Calculations on a surface Mo atom (bonded to 10 Mo, and to Si and Cl of the adsorbate; 0.1 Å above the adsorbate-free surface's top heavy atom; one of 3 alike) beside reacted SiHCl3 (split into SiH (on Mo) and 3 × Cl (on Mo)) on Mo(110) (clean surface) (surface coverage 0.89 nm⁻²) with r2SCAN on r2SCAN+rVV10 geometries (remark: other products may be lower) yield a Bader effective charge of molybdenum in the ground state of 0.14 e, a Bader charge on core-ionised Mo, counting the hole's positive charge of -0.33 e and an initial-state Mo 3d5/2 CLS range over like atoms (max − min) of 0.14 eV.
Calculations on a Mo atom (bonded to 14 Mo at 2.71 to 3.17 Å; 4.4 Å into the electrode from the electrode's outer plane) in a stack of amorphous Al2O3 sandwiched between two Mo(110) electrodes with r²SCAN (remark: one small model of the interface; the stack has a lower, rebuilt form) yield a Bader atomic charge QB(Mo) in the electronic ground state of 0.01 e.